Computed values

## TaPbGe₂ in P-4m2, #115
revPBE results
N(E) within ~0.2 eV of EF: 0.612 states/eV per atom
average Fermi velocity: 4.756 10⁵ m/s